{"compound": "gas-phase reaction MoOCl4 + Si(OH)2(OSiH3)2 → MoO(OSi(OH)(OSiH3)2)Cl3 + HCl", "system": "second reactant: a molecular model of a geminal silanol; surface modeled: silica", "method": "ωB97M-V//ωB97X-D3(BJ)", "remark": "not checked against measurements", "Δ‡H at 298 K (singlet PES, referenced to separated reactants) [kJ mol⁻¹]": 2.4}
{"compound": "GeH4 + HI → GeH3I + H2 (gas-phase protonolysis)", "method": "PBE0-D3(BJ)//ωB97X-D3(BJ)", "remark": "the same calculation in ωB97M-V missed its lab check on activation energies", "Δ‡H at 298 K (singlet PES, referenced to separated reactants) [kJ mol⁻¹]": 146.5}